Task: estimate the one-shot HSE06 on r2SCAN+rVV10 orbitals and geometries result for a freestanding (201)-oriented antipolar Pbca Hf0.5Zr0.5O2 thin film with a thickness of 7 cation layers (indexed on a 10.0 × 5.2 × 5.1 Å cell, Hf and Zr in alternate planes, bare) (remark: not checked against measurements).
Answer: surface energy (mean of both faces) 1.5 J/m², energy relative to the bulk monoclinic (P21/c) phase 555.6 meV per cation and energy of the crystal that it was cut from relative to the bulk monoclinic (P21/c) phase 54.8 meV per cation

Q: What does r2SCAN+rVV10 give for a vacuum-separated ZrO2 (112) slab containing 8 cation planes and constructed from the tetragonal structure (space group P42/nmc) (indexed on a 3.6 × 3.6 × 5.2 Å cell, with 3 HCl taken up on each face per 37 Å² cell) (remark: not checked against measurements; it may have no barrier to the lower form; only metastable)?
A: The surface energy (mean of both faces, relative to the crystal and free HCl at 0 K) is -0.4 J/m², the energy relative to the bulk monoclinic (P21/c) phase and free HCl at 0 K is -56.2 meV per cation, the energy change from the bare film (per HCl taken up, negative if favorable) is -1.806 eV and the energy above the lowest structure found for this film is 13 meV per cation.

Q: What does LDA on r2SCAN+rVV10 geometries give for an M-phase (P21/c) HfO2 (011) film with 8 layers of metal ions and vacuum on both sides (with 1 × (O replaced by 2 Cl) on each face per 37 Å² cell) (remark: not checked against measurements)?
A: The surface energy (mean of both faces, relative to the crystal and free HCl and H2O at 0 K) is 0.6 J/m², the energy relative to the bulk monoclinic (P21/c) phase and free HCl and H2O at 0 K is 183.1 meV per cation, the energy change from the bare film (per O replaced by 2 Cl, taking up HCl and giving off H2O, negative if favorable) is -2.798 eV and the magnitude of the difference between its faces' vacuum levels is 0.00 eV.

Q: What does LDA on r2SCAN+rVV10 geometries give for a free-standing (001)-oriented anatase TiO2 film (I41/amd, 6 cation layers thick) (2×2 cell, with 1 × (O replaced by 2 Cl) on each face per 57 Å² cell) (remark: not checked against measurements)?
A: The surface energy (mean of both faces, relative to the crystal and free HCl and H2O at 0 K) is 0.8 J/m², the energy change from the bare film (per O replaced by 2 Cl, taking up HCl and giving off H2O, negative if favorable) is -1.906 eV and the magnitude of the difference between its faces' vacuum levels is 0.00 eV.